Calculated properties

A cadmium substitutional on tin in Nb6FeSn2 in P31m (site fraction 1/6) was studied in BLYP (remark: doubtful: it includes the strain energy of another functional's geometry), where its substitutional energy equals 0.98 eV.
Within hybrid DFT (HSE06), a tungsten substitutional on platinum in fluorite-type PtAl2 (site fraction 1/8) is found to have a substitutional energy of 5.62 eV.
A hafnium substitutional on calcium in CaRuPd2Ga4 in R-3m (site fraction 1/4) was studied in DFT (r2SCAN), where its substitutional energy equals 1.01 eV.
A copper substitutional on palladium in FeSi-type PdAl (site fraction 1/16) was studied in r2SCAN+rVV10 (remark: doubtful), where its substitutional energy equals 1.16 eV.
An arsenic substitutional on sulfur (site 2 of 6) in Mg3Cd4S6Se in Cm (site fraction 1/12) was studied in hybrid DFT (HSE06) (remark: doubtful: it includes the strain energy of another functional's geometry), where its substitutional energy equals 3.11 eV.
Within hybrid DFT (HSE06), a tantalum substitutional on antimony in Sb2Se2Te in R-3m (site fraction 1/14) (remark: doubtful: it includes the strain energy of another functional's geometry) is found to have a substitutional energy of -0.06 eV.
Within r2SCAN-L, a ruthenium substitutional on niobium in 2H-NbSe2 (site fraction 1/8) (remark: doubtful: it includes the strain energy of another functional's geometry) is found to have a substitutional energy of 0.88 eV.
An aluminum substitutional on silver in PtAg3 in Pm-3m (site fraction 1/24) was studied in DFT (PBEsol), where its substitutional energy equals -1.92 eV.
Ge substituting for Sn in ScRuPtSn in I-4m2 (1 in 8) was studied in MACE-MPA-0 (machine-learned potential), where its substitutional energy equals 0.27 eV.
Within SevenNet-0 (machine-learned potential), a manganese substitutional on vanadium in Ta5VSn2 in P-4m2 (site fraction 1/4) is found to have a substitutional energy of 0.33 eV.
A lead substitutional on cobalt in CsCl-type TiCo (site fraction 1/16) was studied in r2SCAN+rVV10 (remark: doubtful: it includes the strain energy of another functional's geometry), where its substitutional energy equals 2.18 eV.
Within MACE-MPA-0 (machine-learned potential), a gallium substitutional on mercury in Hg3AsS4Br in P6_3mc (site fraction 1/12) is found to have a substitutional energy of -0.91 eV.